DFT results

ZrTi2Te6 [P-31m, No. 162]
functional: HISS
density of states within about 0.2 eV of the Fermi level: 0.167 states/eV per atom